We ran r²SCAN with HSE06 band edges on Au on Zr's site in monoclinic ZrO2 in P21/c and found that its highest stable charge state is 1 e and its lowest stable charge state q is -3 e. We ran r²SCAN+rVV10 on Ge-doped antipolar orthorhombic Pbca Hf0.5Zr0.5O2 with 6.25% of the cation sites occupied by Ge (clamped to the polar phase's (001) plane at -2% biaxial strain, in its own lowest orientation, one quasi-random Hf15Zr15Ge2O64 cell) and found that its Q_Bader(Ge), mean is 2.51 e, its Q_Bader(Hf), mean is 2.73 e, its Q_Bader(Zr), mean is 2.69 e and its Q_Bader(O), mean is -1.35 e.